| Formula | Space group | Case | Theory | Remark | Result |
|---|---|---|---|---|---|
| amorphous Ga2O3 | - | O atom (neighbours Ga at 1.90 Å (which has 4 O), Ga at 1.93 Å (5 O), Ga at 1.93 Å (4 O)), defect-free quenched configuration #2 | r2SCAN ΔSCF | not checked against measurements; a learned potential made the glass | core-level O 1s binding-energy shift (relative to its element's mean in the defect-free film) 0.37 eV |
| InGaZnO4 (amorphous, low density, 5.53 g/cm³) | - | O atom (neighbours Ga at 1.86 Å (which has 4 O), Zn at 1.93 Å (4 O), In at 2.05 Å (5 O)), defect-free quenched configuration #3 | LAK ΔSCF on r2SCAN geometries | not checked against measurements; a learned potential made the glass | core-level O 1s binding-energy shift (relative to its element's mean in the defect-free film) -0.14 eV |
| SiO2 on the polar planes of SiC (4H polytype) | - | O atom (bonded to 2 Si at 1.62 to 1.63 Å with an angle of 145°; 3.5 Å from the defect's centre; 3.8 Å into the amorphous SiO2 from the interface at the Si face (0001) of 4H-SiC) at a Si dangling bond (backed by three O) (charge -1; 4.7 Å into the amorphous SiO2 from the interface at the Si face (0001) of 4H-SiC) in a stack | HSE06 ΔSCF | atoms' shifts narrowly missed their lab check; one small model of the interface | core-level O 1s binding-energy shift (relative to the mean line inside the amorphous SiO2 without the defect) -1.11 eV |
| pristine NiAl (110) facet | - | O atom (bonded to C, and to Al of the surface; one of 2 alike) of intact adsorbed Mo(CO)6, coverage = 1.08/nm2 | PBEsol ΔSCF on r2SCAN+rVV10 geometries | not checked against measurements; at best metastable, as a reacted form is lower | core-level O 1s binding-energy shift (relative to O bonded to C in gaseous hexacarbonylmolybdenum, after adding the adsorbate-free surface's work function) -3.21 eV |
| amorphous HfO2 on monolayer MoS2 | - | O atom (bonded to 5 Hf at 2.13 to 2.79 Å; 2.3 Å from the defect's centre; 6.1 Å into the amorphous HfO2 from the interface) at an O vacancy (charge +2; 6.1 Å into the amorphous HfO2 from the interface) in a stack | PBEsol ΔSCF on HSE06+D3(BJ) geometries | atoms' shifts narrowly missed their lab check; one small model of the interface; includes a wider rearrangement of the stack | core-level O 1s binding-energy shift (relative to the same atom without the defect) 0.40 eV; initial-state part of the O 1s shift (relative to the same atom without the defect) 0.52 eV; final-state (screening) part of the O 1s shift (relative to the same atom without the defect) -0.12 eV |
| bare (001) surface of C54-TiSi2 | - | O atom (in ClMoO2; bonded to Mo, and to Si and Ti of the surface) of reacted MoO2Cl2 (split into ClMoO2 (on Si and Ti) and Cl (on Ti)), coverage = 0.64/nm2 | r2SCAN ΔSCF on r2SCAN+rVV10 geometries | not checked against measurements; the thin slab distorts; the surface is metastable, as it has a lower form; other products may be lower | core-level O 1s binding-energy shift (relative to O bonded to Mo in gaseous MoO2Cl2, after adding the adsorbate-free surface's work function) -4.11 eV; initial-state part of the O 1s shift (relative to O bonded to Mo in gaseous MoO2Cl2, after adding the adsorbate-free surface's work function) -1.35 eV; final-state (screening) part of the O 1s shift (relative to O bonded to Mo in gaseous MoO2Cl2, after adding the adsorbate-free surface's work function) -2.76 eV |
| amorphous In-Ga-O with In:Ga = 2:1 | - | O atom (of a hydroxyl; neighbours In at 2.10 Å (which has 6 O), In at 2.17 Å (5 O); H at 0.966 Å; 0.97 Å from the defect) at interstitial H (charge -1; as a hydroxyl; nearest metals In at 2.4 Å, In at 2.5 Å, In at 2.6 Å, Ga at 2.8 Å and In at 3.1 Å) | LAK ΔSCF on r2SCAN geometries | a learned potential made the glass; the structure isn't a minimum in HSE06; it may ionize in a larger cell; metals trap two of the electrons, and in HSE06 such forms are almost never as stable as charge +1; without the cell's charged background, about 0.2 eV higher per unit of positive charge | core-level O 1s binding-energy shift (relative to its element's mean in the defect-free film) 0.30 eV |
| Mo(110)-(2×1) with 0.5 ML of O in threefold hollow sites | - | O atom (bonded to C, and to 2 Mo of the surface) of intact adsorbed CoCp(CO)2, coverage = 0.89/nm2 | RPBE ΔSCF on r2SCAN+rVV10 geometries | not checked against measurements | core-level O 1s binding-energy shift (relative to O bonded to C in gaseous CoCp(CO)2, after adding the adsorbate-free surface's work function) -2.49 eV |
| amorphous 2:3:1 indium-gallium-zinc oxide | - | O atom (of a hydroxyl; neighbours Ga at 1.85 Å (which has 4 O), In at 2.21 Å (6 O); H at 1.000 Å; 1.0 Å from the defect) at interstitial H (charge +1; as a hydroxyl; nearest metals Ga at 2.4 Å, In at 2.6 Å, In at 2.9 Å, Zn at 3.0 Å and Ga at 3.1 Å) | LAK ΔSCF on r2SCAN geometries | a learned potential made the glass; includes a lasting rearrangement of the glass; without the cell's charged background, about 0.2 eV higher per unit of positive charge | core-level O 1s binding-energy shift (relative to its element's mean in the defect-free film) 1.18 eV |
| rhombohedral LaAlO3 | R-3c | N on O's site, charge +3, atom: O with 1 N at 1.51 Å, 1 Al at 1.96 Å and 3 La at 2.47 to 2.85 Å, 1.5 Å from the defect | r2SCAN ΔSCF | such values missed their lab check | core-level O 1s binding-energy shift (relative to the perfect crystal) 2.65 eV; initial-state part of the O 1s shift (relative to the perfect crystal) 2.89 eV; final-state (screening) part of the O 1s shift (relative to the perfect crystal) -0.24 eV |
| HfO4Zr | Pc | Pt_Hf, polar orthorhombic phase, Hf and Zr in alternate (001) planes, charge -2, atom: O with 2 Zr at 2.06 to 2.10 Å and 1 Hf at 2.14 Å, 2.9 Å from the defect | r2SCAN ΔSCF | such values missed their lab check | core-level O 1s binding-energy shift (relative to the same site in the perfect crystal) -1.06 eV; core-level O 1s binding-energy shift (relative to the mean over O's sites in the perfect crystal) -0.84 eV; initial-state part of the O 1s shift (relative to the same site in the perfect crystal) -0.90 eV; final-state (screening) part of the O 1s shift (relative to the same site in the perfect crystal) -0.16 eV |
| hydroxylated α-cristobalite SiO2(101) (single silanols, 4.9 OH/nm²) | - | O atom (in C10H18HfNO; bonded to C and Hf; accepting an H bond from O) of the adsorbed product of the step O-Hf(C5H5)(NMe2)2* + iPrOH → O-Hf(C5H5)(NMe2)(OiPr)* + HNMe2 (earlier: HfCp(NMe2)3 binds at O-H and loses NMe2 as HNMe2), coverage = 0.61/nm2 | HSE06 ΔSCF on r2SCAN+rVV10 geometries | not checked against measurements; the product may have lower forms | core-level O 1s binding-energy shift (relative to O bonded to H and C in gaseous iPrOH) -1.66 eV |
| clean bixbyite In2O3(111) surface | - | O atom (in ClMoO2; bonded to Mo, and to In of the surface; one of 2 alike) of reacted MoO2Cl2 (split into ClMoO2 (on In and O) and Cl (on In)), coverage = 0.56/nm2 | HSE06 ΔSCF on r2SCAN+rVV10 geometries | not checked against measurements; other products may be lower | core-level O 1s binding-energy shift (relative to O bonded to Mo in gaseous MoO2Cl2) -1.93 eV |
| amorphous 1:3:6 indium-gallium-zinc oxide | - | O atom (of a hydroxyl; neighbours Zn at 1.98 Å (which has 5 O), Ga at 2.02 Å (5 O); H at 0.964 Å; 0.96 Å from the defect) at interstitial H (charge -1; as a hydroxyl; nearest metals Zn at 2.5 Å, Ga at 2.5 Å, In at 2.6 Å, Zn at 2.6 Å and Zn at 2.9 Å) | HSE06 ΔSCF on r2SCAN geometries | a learned potential made the glass; metals trap two of the electrons, and in HSE06 such forms are almost never as stable as charge +1; includes a lasting rearrangement of the glass; without the cell's charged background, about 0.2 eV higher per unit of positive charge | core-level O 1s binding-energy shift (relative to its element's mean in the defect-free film) 0.51 eV |
| amorphous 1:3:2 indium-gallium-zinc oxide | - | random atom, pristine | HSE06 ΔSCF on r2SCAN geometries | not checked against measurements; a learned potential made the glass | core-level O 1s binding-energy shift (relative to its element's mean in the defect-free film, highest of 48 sites) 0.97 eV; scatter (1σ) of the core-level O 1s binding-energy shift (over 48 sites) 0.44 eV; core-level O 1s binding-energy shift (relative to its element's mean in the defect-free film, mean over the 12 sites where it's bonded to 2 Ga and 1 Zn) 0.20 eV; core-level O 1s binding-energy shift (relative to its element's mean in the defect-free film, mean over the 6 sites where it's bonded to 3 Ga) 0.46 eV; core-level O 1s binding-energy shift (relative to its element's mean in the defect-free film, mean over the 3 sites where it's bonded to 2 In and 1 Ga) -0.52 eV; core-level O 1s binding-energy shift (relative to its element's mean in the defect-free film, mean over the 6 sites where it's bonded to 1 In and 2 Ga) 0.12 eV |
| SiO2 on Si0.75Ge0.25(001) biaxially strained to the Si lattice constant | - | O atom (bonded to 2 Si at 1.64 to 1.65 Å with an angle of 141°; 0.3 Å into the Si0.75Ge0.25 from the interface) in a stack | r2SCAN ΔSCF on HSE06 geometries | atoms' shifts narrowly missed their lab check; one small model of the interface; the alloy is an ordered stand-in; includes this model's interface dipole | core-level O 1s binding-energy shift (relative to the mean line inside the amorphous SiO2) -1.34 eV |
| amorphous In-Ga-Zn oxide (In:Ga:Zn = 2:2:1) | - | O atom (neighbours Ga at 1.81 Å (which has 4 O), Zn at 2.00 Å (5 O), In at 2.16 Å (5 O); 2.41 Å from the defect) at interstitial H (charge -1; as H on metal; nearest metals Zn at 1.6 Å, In at 2.1 Å, Ga at 2.7 Å, In at 2.8 Å and In at 3.3 Å) | r2SCAN ΔSCF | not checked against measurements; a learned potential made the glass; usually not the lowest form at this charge; includes a lasting rearrangement of the glass; without the cell's charged background, about 0.2 eV higher per unit of positive charge | core-level O 1s binding-energy shift (relative to its element's mean in the defect-free film) -0.69 eV |
| non-crystalline SiO2 layer over a non-crystalline InGaZnO4 underlayer | - | O atom (bonded to 1 Si at 1.67 Å and 2 In at 2.09 to 2.19 Å; 2.9 Å from the defect's centre; 1.2 Å into the amorphous InGaZnO4 from the interface) at an O vacancy with added F (charge +1; 1.3 Å into the amorphous InGaZnO4 from the interface) in a stack | PBEsol ΔSCF on HSE06 geometries | atoms' shifts narrowly missed their lab check; one small model of the interface; includes a wider rearrangement of the stack | core-level O 1s binding-energy shift (relative to the same atom without the defect) 0.84 eV; initial-state part of the O 1s shift (relative to the same atom without the defect) 0.82 eV; final-state (screening) part of the O 1s shift (relative to the same atom without the defect) 0.02 eV |
| clean Pd(111) | - | O atom (in ClMoO2; bonded to Mo, and to Pd of the surface) of the adsorbed product of the step MoO2Cl2 → MoO2Cl* + Cl*, coverage = 0.95/nm2 | r2SCAN ΔSCF on r2SCAN+rVV10 geometries | not checked against measurements; the product may have lower forms | core-level O 1s binding-energy shift (relative to O bonded to Mo in gaseous MoO2Cl2, after adding the adsorbate-free surface's work function) -3.42 eV; initial-state part of the O 1s shift (relative to O bonded to Mo in gaseous MoO2Cl2, after adding the adsorbate-free surface's work function) -0.48 eV; final-state (screening) part of the O 1s shift (relative to O bonded to Mo in gaseous MoO2Cl2, after adding the adsorbate-free surface's work function) -2.94 eV |
| (0001) GaN capped with Al2O3 | - | O atom (bonded to 3 Al at 1.73 to 1.84 Å; 1.4 Å from the defect's centre; 3.6 Å into the amorphous Al2O3 from the interface at the Ga face (0001) of GaN) at an O vacancy (charge +2; 2.7 Å into the amorphous Al2O3 from the interface at the Ga face (0001) of GaN) in a stack | r2SCAN ΔSCF on HSE06 geometries | atoms' shifts narrowly missed their lab check; one small model of the interface; the glass has partly ordered; includes a wider rearrangement of the stack; atoms move off their sites | core-level O 1s binding-energy shift (relative to the mean line inside the amorphous Al2O3 without the defect) 0.78 eV |
| Ir(111)-(2×2) with 0.25 ML of O in fcc sites | - | O atom (in C2H5O; bonded to C, and to Ir of the surface) of reacted Si(OEt)4 (split into C6H15O3Si (on Ir and O) and C2H5O (on Ir)), coverage = 0.98/nm2 | r2SCAN ΔSCF on r2SCAN+rVV10 geometries | not checked against measurements; other products may be lower | core-level O 1s binding-energy shift (relative to O bonded to C and Si in gaseous Si(OEt)4, after adding the adsorbate-free surface's work function) -2.29 eV; initial-state part of the O 1s shift (relative to O bonded to C and Si in gaseous Si(OEt)4, after adding the adsorbate-free surface's work function) 1.51 eV; final-state (screening) part of the O 1s shift (relative to O bonded to C and Si in gaseous Si(OEt)4, after adding the adsorbate-free surface's work function) -3.80 eV |
| rutile SnO2 | P42/mnm | Ga on Sn's site next to Ta on Sn's site, charge 0, atom: O with 1 Ta at 1.93 Å, 1 Sn at 2.08 Å and 1 Ga at 2.16 Å, 1.9 Å from the defect | HSE06 ΔSCF on r2SCAN geometries | such values missed their lab check | core-level O 1s binding-energy shift (relative to the perfect crystal) -0.02 eV |
| amorphous 5:1:6 indium-gallium-zinc oxide | - | O atom (neighbours In at 2.06 Å (which has 6 O), In at 2.07 Å (5 O), Zn at 2.25 Å (5 O), In at 2.27 Å (6 O)), defect-free quenched configuration #1 | LAK ΔSCF on r2SCAN geometries | not checked against measurements; a learned potential made the glass | core-level O 1s binding-energy shift (relative to its element's mean in the defect-free film) -0.49 eV |
| amorphous HfO2 with 6.7 OH per nm² | - | O atom (bonded to C and Si, and to Hf of the surface; one of 2 alike) of intact adsorbed Si(OEt)4, coverage 0.84 per nm² | HSE06 ΔSCF on r2SCAN+rVV10 geometries | not checked against measurements; one small patch, and a learned potential made the glass; a bond of the surface opens | core-level O 1s binding-energy shift (relative to O bonded to C and Si in gaseous Si(OEt)4) -0.26 eV |
| Al2O3-on-germanium system with (001) substrate orientation | - | O atom (bonded to 3 Al at 1.76 to 1.89 Å; 4.9 Å into the amorphous Al2O3 from the interface) in a stack | HSE06 ΔSCF | atoms' shifts narrowly missed their lab check; one small model of the interface | core-level O 1s binding-energy shift (relative to the mean line inside the amorphous Al2O3) 0.10 eV |
| HfO2/SiO2 on Si(001) | - | O atom (bonded to 1 Si at 1.66 Å and 1 P at 1.66 Å with an angle of 148°; bonded to the added P; 0.1 Å into the Si from the Si/SiO2 interface at the channel's upper face) at a Si dangling bond (backed by two Si and one O) with P in place of the Si (charge 0; 0.5 Å into the Si from the Si/SiO2 interface at the channel's upper face) in a stack | r2SCAN ΔSCF on HSE06 geometries | atoms' shifts narrowly missed their lab check; one small model of the interface; includes this model's interface dipole | core-level O 1s binding-energy shift (relative to the mean line inside the amorphous SiO2 on the channel's upper face without the defect) -0.87 eV |
| Mo(110)/a-Al2O3/Mo(110) (+6.2 O/nm²) | - | O atom (bonded to 1 Si at 1.63 Å and 2 Al at 1.78 to 2.00 Å; bonded to the added Si; 3.3 Å into the amorphous Al2O3 from the electrode's outer plane) at Si on Al's site (2.9 Å into the amorphous Al2O3 from the electrode's outer plane) in a stack | PBEsol ΔSCF on r2SCAN geometries | atoms' shifts narrowly missed their lab check; one small model of the interface; the stack has a lower, rebuilt form; includes a wider rearrangement of the stack | core-level O 1s binding-energy shift (relative to the same atom without the defect) 1.82 eV; initial-state part of the O 1s shift (relative to the same atom without the defect) 1.61 eV; final-state (screening) part of the O 1s shift (relative to the same atom without the defect) 0.21 eV |
| (2×2)-O/Ru(0001) (0.25 ML, hcp hollow) | - | O atom (bonded to Ru, and to 3 Ru of the surface; one of 2 alike) of intact adsorbed RuO4, coverage = 0.99/nm2 | r2SCAN ΔSCF on r2SCAN+rVV10 geometries | not checked against measurements; partly dissociated, with a bond stretched by over 18%; at best metastable, as a reacted form is lower | core-level O 1s binding-energy shift (relative to O bonded to Ru in gaseous RuO4, after adding the adsorbate-free surface's work function) -3.82 eV; initial-state part of the O 1s shift (relative to O bonded to Ru in gaseous RuO4, after adding the adsorbate-free surface's work function) -0.52 eV; final-state (screening) part of the O 1s shift (relative to O bonded to Ru in gaseous RuO4, after adding the adsorbate-free surface's work function) -3.30 eV |
| amorphous HfO2 on amorphous Al2O3 | - | O atom (bonded to 3 Al at 1.78 to 2.01 Å and 1 Hf at 2.66 Å; 2.4 Å from the defect's centre; 1.5 Å into the amorphous Al2O3 from the interface) at an O vacancy (charge 0; 0.3 Å into the amorphous Al2O3 from the interface) in a stack | HSE06 ΔSCF | atoms' shifts narrowly missed their lab check; one small model of the interface | core-level O 1s binding-energy shift (relative to the same atom without the defect) 0.08 eV |
| non-crystalline HfO2 layer over a non-crystalline InGaZn4O7 underlayer | - | O atom (bonded to 1 Zn at 1.95 Å and 2 Hf at 2.05 to 2.16 Å; 4.1 Å from the defect's centre; at the interface) at an O vacancy with added 2 H (charge +4; 1.2 Å into the amorphous InGaZn4O7 from the interface) in a stack | r2SCAN ΔSCF on HSE06 geometries | atoms' shifts narrowly missed their lab check; one small model of the interface; includes a wider rearrangement of the stack; the passivant doesn't stay bonded at the defect | core-level O 1s binding-energy shift (relative to the same atom without the defect) 0.55 eV |
| non-crystalline Al2O3 layer over a non-crystalline InGaZnO4 underlayer | - | O atom (bonded to 1 Ga at 1.78 Å and 2 Zn at 1.95 to 1.96 Å; 4.0 Å from the defect's centre; 1.3 Å into the amorphous InGaZnO4 from the interface) at an O vacancy with added N (charge +2; spin moment 1 μB; 2.6 Å into the amorphous InGaZnO4 from the interface) in a stack | PBEsol ΔSCF on HSE06 geometries | atoms' shifts narrowly missed their lab check; one small model of the interface; the mean of any spin-split line; includes a wider rearrangement of the stack; atoms move off their sites | core-level O 1s binding-energy shift (relative to the same atom without the defect) 1.06 eV |
| clean W(110) | - | O atom (in OH; bonded to H, and to 2 W of the surface) of reacted MeSO3H (split into CH3O2S (on W) and OH (on W)), coverage = 0.88/nm2 | PBEsol ΔSCF on r2SCAN+rVV10 geometries | not checked against measurements; other products may be lower | core-level O 1s binding-energy shift (relative to O bonded to H and S in gaseous MeSO3H, after adding the adsorbate-free surface's work function) -3.69 eV |